r2SCAN molecular dynamics gives the recoil ejection of Al(OH) from the surface of hydroxylated α-Al2O3(1-102), with 4.1 terminal OH and 4.1 bridging OH per nm² (kick along the outward normal to the group Al(OH) as a whole, which has 5 Al-O bonds to the surface and whose Al lies 2.26 Å below the highest atom, 1.22 nm² cell at 0 K, one trajectory after a recoil of 20.88 eV) an outward normal displacement Δz of Al(OH) at 53.32 fs of 3.52 Å, an outward normal displacement Δz of Al(OH) at 65.32 fs of 4.00 Å, an outward normal displacement Δz of Al(OH) at 80.32 fs of 4.54 Å and an outward normal displacement Δz of Al(OH) at 95.32 fs of 5.04 Å.